We ran DFT-HSE06 on Li4BaSrO4 (C2/m) and found that its computed bandgap is 4.9 eV.
We ran DFT-PBEsol on the neutral point defect Vac_Ti in NiSiTi (P-62m) (supercell size: 27 atoms, reference: pure elements) and found that its E_form is 3.1 eV.
When a neutral C vacancy in MgY2ScC (P4/mmm) (30-atom cell) is calculated with r2SCAN+D3(BJ), the N(E) within ~0.4 eV of EF is 0.797 states/eV per atom.
We ran DFT-HSE06 on In3S2Se2 (R3m) and found that its N(E) within ~0.4 eV of EF is 0.290 states/eV per atom.
When the neutral point defect Vac_Pt (4-fold site) in Pt2RbSe3 (R-3m) (supercell size: 24 atoms, reference: pure elements) is calculated with TPSS (remark: doubtful: it includes the strain energy of another functional's geometry), the E_form is 1.4 eV.
When BrCsI (Cm) is calculated with DFT-PBEsol, the enthalpy of formation is -1.3 eV/atom.
When Br substituting for F in KAgZrF6 (P312) (5.56% Br) is calculated with PBEsol0, the computed max. energy gap near EF is 5.559 eV and the computed E_LUMO − E_HOMO is 5.559 eV.
We ran HISS on a neutral Cr vacancy in CrCo2Zn2 (I4/mmm) (25-atom cell) and found that its N(E) within ~0.4 eV of EF is 0.345 states/eV per atom.
When a Nb2Se4V(010) slab (C2/m) (film 5.2 angstroms in thickness) is calculated with DFT-r2SCAN (remark: not the ground state; doubtful), the N(E) within ~0.2 eV of EF is 0.373 states/eV per atom, the spin polarization around the Fermi energy is 33.19 % and the maximum atom-resolved spin moment is 2.475 Bohr magnetons.
When C2N3NbZr4 (R3m) is calculated with DFT (LDA) (remark: doubtful: it includes the strain energy of another functional's geometry), the enthalpy of formation is -1.7 eV/atom.
We ran HSE12s on InLaMgZn2 (I-4m2) and found that its N(E) within ~0.4 eV of EF is 0.463 states/eV per atom.
When the point defect As_S (next to 1 Cr, 2 Ga and 1 Mg) in CrGaMgS4 (Imma) (substitution level 1/16) is calculated with DFT-HSE06, the computed max. energy gap near EF is 0.369 eV, the computed E_LUMO − E_HOMO is 0.000 eV and the maximum atom-resolved spin moment is 3.070 Bohr magnetons.
We ran mBEEF on Gd2In3Yb (P-3m1) (remark: doubtful: it includes the strain energy of another functional's geometry) and found that its enthalpy of formation is -0.6 eV/atom.
We ran DFT-HSE06 on the neutral point defect Vac_O in IrOSc3 (Cmcm) (supercell size: 30 atoms, reference: pure elements) (remark: doubtful: it includes the strain energy of another functional's geometry) and found that its E_form is 6.2 eV.
When an Au4GeMg5(101) slab (P4/mmm) (film 9.5 angstroms in thickness) is calculated with HISS (remark: doubtful), the N(E) within ~0.2 eV of EF is 0.231 states/eV per atom.
When Te6V2Zr (C2/m) is calculated with HSE06+D3(BJ) (remark: doubtful: it includes the strain energy of another functional's geometry), the enthalpy of formation is -0.7 eV/atom.
When the (010) surface of Be2HgZnS4 (Cm) (7.3 Å film) is calculated with HSEsol, the ionization potential is 6.7 eV.
We ran DFT-r2SCAN on a Cd3HgS4(110) slab (Pmn2_1) (film 10.8 angstroms in thickness) and found that its computed min. direct gap is 1.773 eV.
We ran GAM on the point defect Ir_Pt in Hf6PtSn (Pm-3) (substitution level 1/4) and found that its substitutional energy is 0.4 eV.
We ran DFT-PBEsol on P substituting for N in Ba3FeN3 (P63/m) (1 in 12) and found that its N(E) within ~0.4 eV of EF is 0.396 states/eV per atom, its cell spin magnetic moment is 0.085 Bohr magnetons and its maximum atom-resolved spin moment is 1.401 Bohr magnetons.
We ran DFT-HSE06 on the neutral point defect Pd_Te in MgPd5Te (P4/mmm) (supercell size: 28 atoms) and found that its N(E) within ~0.4 eV of EF is 0.398 states/eV per atom.
We ran PBEsol+DMFT on the (110) surface of MgRh2In (Fm-3m) (4.4 Å film) and found that its computed bandgap is 0.0 eV.
We ran DFT (LDA) on Al4AsPSb2 (P3m1) (remark: doubtful: the gap is so narrow that the bands may be inverted) and found that its hole effective mass (harmonic mean over directions) is 0.254 mₑ.
We ran DFT-r2SCAN on VCrMnGe (F-43m) (remark: doubtful) and found that its a is 5.826 Å, its ρ is 7.741 g/cm^3, its average nearest-neighbor distance ⟨dNN⟩ is 2.523 Å and its min. internuclear distance is 2.523 Å.